Within DFT (r2SCAN), a-(Al<sub>2</sub>O<sub>3</sub>)<sub>0.622</sub>(La<sub>2</sub>O<sub>3</sub>)<sub>0.18</sub>(MgO)<sub>0.198</sub> (remark: a learned potential made the glass) is found to have a static dielectric constant of 12.6.
Within DFT (r2SCAN), a-(Al<sub>2</sub>O<sub>3</sub>)<sub>0.682</sub>(Sc<sub>2</sub>O<sub>3</sub>)<sub>0.136</sub>(HfO<sub>2</sub>)<sub>0.182</sub> (remark: a learned potential made the glass) is found to have a static dielectric constant of 10.7.
Within DFT (r2SCAN), a-(GeO<sub>2</sub>)<sub>0.692</sub>(ZrO<sub>2</sub>)<sub>0.227</sub>(Ta<sub>2</sub>O<sub>5</sub>)<sub>0.049</sub>(Bi<sub>2</sub>O<sub>3</sub>)<sub>0.032</sub> (remark: a learned potential made the glass) is found to have a static dielectric constant of 10.2.
Within DFT (r2SCAN), a-(SiO<sub>2</sub>)<sub>0.52</sub>(SrO)<sub>0.39</sub>(MgO)<sub>0.09</sub> (remark: a learned potential made the glass) is found to have a static dielectric constant of 9.13.